compound  space group  case  theory  result
Al8As6PSb  Pmm2  silicon atom occupying a phosphorus lattice site, 1 of 4 replaced  MACE-MPA-0 (machine-learned potential)  ΔE_sub 1.83 eV
N2ScY  R3m  -  mBEEF  computed largest gap near E_F 0.540 eV; computed E_LUMO − E_HOMO 0.540 eV